First-principles data

RPBE//r2SCAN+rVV10 gives bis(cyclopentadienyl)ruthenium adsorbed on TiN(111), with a full layer of O in the places of the next N, and H on one O in three (0.93 nm² cell) (remark: not checked against measurements) a molecular E_ads, negative for exothermic adsorption of 0.13 eV. rev-vdW-DF2//r2SCAN+rVV10 predicts that (cyclopentadienyl)tris(dimethylamido)hafnium adsorbed on hydroxylated monoclinic ZrO2(-111), with 4.5 bridging OH per nm² (1.33 nm² cell) (remark: not checked against measurements; a lower, reacted state exists; includes a rearrangement of the surface) has a molecular E_ads, negative for exothermic adsorption of -0.89 eV.